Calculated properties

Within r²SCAN, ordered ZnS$_{0.25}$Te$_{0.75}$ [Pmm2, no. 25] is found to have an average volume per atom of 26.1 Å³/atom.
TiNb$_2$Cr [P4/mmm, no. 123] was studied in MS0, where its formation energy from the elements equals 0.09 eV/atom.
Within HSE06+D3(BJ), K₂ThBr₆ [P3̄1m, no. 162] (+2% uniaxial strain along [11-20], other dimensions held) (remark: doubtful: the k-points may have missed a band edge, or a crossing of bands) is found to have a calculated bandgap energy of 5.56 eV.
Within PET-OMat-S (machine-learned potential), LuAs2P [Pm] is found to have a Voigt–Reuss–Hill shear modulus of 47.56 GPa, an E$_{Hill}$ of 116.5 GPa, a VRH Poisson's ratio of 0.225, a polycrystalline P-wave velocity of 4.296 km s⁻¹, a speed of sound (shear waves, polycrystal) of 2.559 km s⁻¹ and an elastic Debye temperature θ$_D$ of 309.0 K.
beta-Mg$_2$Si was studied in PET-OMAD-S (machine-learned potential), where its direction-averaged lattice contribution to the thermal conductivity at room temperature equals 10.57 W m-1 K-1 and its direction-averaged lattice contribution to the thermal conductivity at room temperature with every element isotopically pure equals 11.16 W m-1 K-1. Measurements on it find a thermal conductivity of 7.78 W/(m K) (300 K).
TaW$_3$ [Immm, no. 71] (-2% biaxial strain parallel to (001)) was studied in mBEEF, where its average DOS within approximately ±0.2 eV of the Fermi level equals 0.364 states/eV per atom, its mean Fermi speed equals 8.442 10⁵ m/s, its strain energy E$_s$ equals 21.30 meV/atom and its average in-plane stress (tensile positive) equals -11.10 GPa.
Within r²SCAN, Sr$_3$AlO [Pm$\bar{3}$m, no. 221] is found to have an average DOS within approximately ±0.2 eV of the Fermi level of 0.890 states/eV per atom, a Drude plasma energy ħω_p averaged over directions of 3.003 eV and an orientation-averaged ρλ product of 21.42 10⁻¹⁶ Ω m².
Within SCAN0, CsTlIn$_2$I$_4$ [P2/m, no. 10] (under uniaxial strain of +0.5% in the [010] direction) is found to have a calculated minimum vertical band gap of 3.571 eV.
Within PET-OMat-S (machine-learned potential), wurtzite GaN [P63mc] is found to have a direction-averaged lattice contribution to the thermal conductivity at room temperature of 190.4 W m-1 K-1, a κ$_{lat}$ ⊥ c at room temperature of 192.6 W m-1 K-1, a lattice thermal conductivity in the c direction at room temperature of 186.1 W m-1 K-1 and a direction-averaged lattice contribution to the thermal conductivity at room temperature with every element isotopically pure of 250.9 W m-1 K-1. Measurements on it find a thermal conductivity of 2.3 W/(cm K) (wurtzite), a thermal conductivity of 2 W/(cm K), or 200 W/(m K) (single crystal, 1e+18 carriers per cm³, in the basal plane, 298 K, n-type, laser flash) and a thermal conductivity of 2 W/(cm K) (single crystal, 1e+18 carriers per cm³, along c, 298 K, n-type, laser flash).
ordered Ca$_2$NCl$_{0.5}$I$_{0.5}$ [P$\bar{6}$m2, no. 187] was studied in r2SCAN0, where its calculated minimum vertical band gap equals 4.568 eV.
Cu3Sn [P63/mmc] (+3% biaxial strain in the (11-20) plane, other dimensions held) was studied in PET-MAD-S 1.6 (machine-learned potential) (remark: without LO-TO splitting), where its maximum zone-center phonon frequency (no LO-TO splitting) equals 183 cm^-1.
NaCl-type BaO was studied in optB88-vdW, where its average volume per atom equals 22.1 Å³/atom.
Within r²SCAN, ordered Sn$_{0.5}$Ge$_{2.5}$N$_4$ [F$\bar{4}$3m, no. 216] (+1.6% biaxial strain parallel to (001)) (remark: without LO-TO splitting) is found to have a maximum zone-center phonon frequency (no LO-TO splitting) of 891 cm^-1.
Within r²SCAN, Au$_2$HPS$_4$ [P1, no. 1] is found to have a formation energy from the elements of -0.17 eV/atom.
Hf2Pt2ZnHg [C2/m] (+1.6% biaxial strain in the (001) plane) was studied in PBEsol, where its calculated bandgap energy equals 0.00 eV.
ordered Hf$_{0.2}$Zr$_{0.8}$ [Immm, no. 71] (+2% (010) biaxial strain, out-of-plane dimension fixed) was studied in PBEsol (remark: without LO-TO splitting), where its maximum zone-center phonon frequency (no LO-TO splitting) equals 160 cm^-1.